Computed values

Calculations on yttrium-doped wurtzite AlN (16.7% of cation sites) (Al40Y8N48 SQS (one configuration), (0001) film strained biaxially by -3%, homogeneous +P to -P or reverse switching through the layered hexagonal structure) with r²SCAN yield a half of the polarisation reversal 2P_s along the c-axis of 136.1 μC/cm².